hexagonal Sc<sub>5</sub>Ge<sub>3</sub> (space group P6<sub>3</sub>/mcm)
functional: PBE
unit-cell parameter a: 7.967 Å
c-axis lattice parameter: 5.905 Å
measured: a = 7.94, c = 5.88 Å (hexagonal)

ZnSO4·7H2O (space group P212121)
functional: HSE06+D3
unit-cell parameter a: 6.673 Å
cell length b: 11.798 Å
c-axis lattice parameter: 11.937 Å